Simulation summary

At the r2SCAN+rVV10 level, the band of the rock of CH3 bonded to C (the 2nd highest in wavenumber of 4 such; 4 modes per cell) at the reacting site after the step O-H* + Mo(NtBu)2(NMe2)2 → O-Mo(NtBu)2(NMe2)* + HNMe2 on α-cristobalite SiO2(101) with 4.9 single silanols per nm² (1.6 nm² cell) (remark: not checked against measurements; the product may have lower forms) shows an infrared band strength per cell for out-of-plane polarisation of 22 km/mol.

At the r2SCAN+rVV10 level, the band of the symmetric Si-Cl stretch of Cl bonded to Si (one mode per cell) at the reacting site after the step SiH2Cl2(g) → SiHCl2* + H* (at the two atoms of one dimer (bare Si and bare Ge)) on bare Si(001)-2×1 (simulation cell of 2.4 nm²) (remark: not checked against measurements; this method's intensities are noisy on Si and Ge, and weak ones by twofold or more; the product may have lower forms) shows an infrared band strength per cell for out-of-plane polarisation of 38 km/mol.